DFT results

YGaAl₂N₄ (space group C2/m, #12), uniaxial strain ε = -0.5% along [100] / LAK (remark: doubtful: it relaxed to a cell whose proportions differ from the given one's by over 8%) / mh* (harmonic average over directions): 0.491 m_0 / E(ε) − E(0): 0.339 meV per atom / longitudinal stress in uniaxial tension (+) or compression (−): -1.821 GPa
HfPtS₂Se₂ (space group P2/m, #10) / PBE+D3(BJ) (remark: doubtful: the gap is so narrow that the bands may be inverted) / mh* (harmonic average over directions): 0.273 m_0
Ga₄N₃Cl₃, two-dimensional crystal, uniaxial ε = -1% along the shortest lattice translation / DFT-LDA / mh* (harmonic average over directions): 2.082 m_0 / E(ε) − E(0): 1.184 meV per atom / uniaxial stress (tension positive): -1.403 N/m
ordered Mg₀.₂₅Cd₀.₇₅S (space group Amm2, #38) / DFT (PBEsol) / mh* (harmonic average over directions): 0.383 m_0
Mo₂S₂SeTe (space group P3m1, #156), under biaxial strain of -2.4% in the (0001) plane / PBE+D3(BJ) / mh* (harmonic average over directions): 0.741 m_0 / E(ε) − E(0): 17.68 meV per atom / average in-plane stress (σxx + σyy)/2 (tensile > 0): -6.180 GPa
2H-YCuO₂ (space group P6₃/mmc, #194), at p = 6 GPa / DFT-LDA (remark: doubtful) / mh* (harmonic average over directions): 1.787 m_0
Ga₆NP₅ (space group C222, #21) / DFT (PBEsol) / mh* (harmonic average over directions): 0.205 m_0
BaPO₃ (space group P2₁/c, #14) / DFT (PBE) / mh* (harmonic average over directions): 3.284 m_0
WMo3Te8 (space group Pmm2), -0.8% biaxial strain in the (010) plane / r2SCAN+rVV10 / mh* (harmonic average over directions): 0.641 m_0
BaMgSTe (space group R3m) / optB86b-vdW / mh* (harmonic average over directions): 0.476 m_0
InGaAlP3 (space group P3m1) / DFT-LDA / mh* (harmonic average over directions): 0.238 m_0
Cd₃Zn₃S₅Se (space group Cm, #8), under biaxial strain of +0.5% in the (001) plane / optB88-vdW / mh* (harmonic average over directions): 0.361 m_0
AlB₃N₄ (space group Pmm2, #25) / rev-vdW-DF2 (remark: doubtful) / mh* (harmonic average over directions): 1.104 m_0
ordered Na₀.₅Li₀.₅Br (space group P4/mmm, #123) / DFT (PBEsol) (remark: doubtful) / mh* (harmonic average over directions): 0.895 m_0
CaSnTi2O6 (space group Pmm2) / DFT (PBEsol) / mh* (harmonic average over directions): 1.184 m_0
PbTiO3 (space group R32) / DFT (PBE) / mh* (harmonic average over directions): 0.463 m_0
CdZn₃STe₃ (space group Pmm2, #25) / DFT (PBEsol) (remark: doubtful) / mh* (harmonic average over directions): 0.476 m_0
GaS (space group P6₃mc, #186), lattice fixed to that of GaSe / PBE+D3(BJ) / mh* (harmonic average over directions): 0.529 m_0
PbSi7C8 (space group P3m1) / GFN1-xTB (tight binding) / mh* (harmonic average over directions): 1.556 m_0
In₂GeSiO₇ (space group Cm, #8), uniaxial strain ε = -0.75% along [100] / PBE+D3(BJ) (remark: doubtful) / mh* (harmonic average over directions): 2.192 m_0
SrO (space group Fm3̄m, #225), lattice fixed to that of BaO / DFT (r2SCAN) / mh* (harmonic average over directions): 0.969 m_0
ordered Mo₀.₇₅W₀.₂₅S₂ (space group Imm2, #44), uniaxial strain ε = -0.75% along [001] / GFN1-xTB (tight binding) (remark: doubtful) / mh* (harmonic average over directions): 1.200 m_0
In4SeS3 (space group Pm), +1.2% shear strain between [001] and [010] / DFT (PBEsol) / mh* (harmonic average over directions): 0.301 m_0 / E(ε) − E(0): 0.169 meV per atom / shearing stress (τ): 0.264 GPa
tetragonal zircon BiVO₄, +2.4% strain along the [110] axis, no transverse cell relaxation / DFT-LDA / mh* (harmonic average over directions): 0.836 m_0 / E(ε) − E(0): 3.322 meV per atom / longitudinal stress in uniaxial tension (+) or compression (−): 3.084 GPa
ordered Sn₀.₁₂₅Ge₀.₈₇₅Se (space group Cm, #8), under biaxial strain of +0.8% in the (001) plane / DFT-LDA / mh* (harmonic average over directions): 0.320 m_0 / E(ε) − E(0): 0.937 meV per atom / average in-plane stress (σxx + σyy)/2 (tensile > 0): 0.837 GPa
Na₄GeO₄ (space group P1̄, #2) / DFT (PBEsol) (remark: doubtful) / mh* (harmonic average over directions): 6.010 m_0
GaAl₂P₃ (space group P3m1, #156), lattice fixed to that of GaAl₂As₃ / DFT-LDA / mh* (harmonic average over directions): 0.233 m_0
InSc₂AlO₆ (space group R3, #146) / DFT (PBE) / mh* (harmonic average over directions): 1.832 m_0
Na₂TaNbO₆ (space group R3, #146) / r2SCAN+rVV10 (remark: doubtful) / mh* (harmonic average over directions): 5.324 m_0
Be₃CdS₂Te₂ (space group R3m, #160) / DFT (PBE) / mh* (harmonic average over directions): 0.363 m_0 / modulus of rigidity (Hill average): 31.95 GPa / polycrystalline Young's modulus (Hill): 81.44 GPa / elastic modulus C11: 101.7 GPa / elastic modulus C12: 39.64 GPa
Na₃AuO (space group Pm3̄m, #221) / LDA (VWN) / mh* (harmonic average over directions): 0.618 m_0
PTaF8 (space group Cmmm) / PBE+D3(BJ) (remark: doubtful) / mh* (harmonic average over directions): 1.728 m_0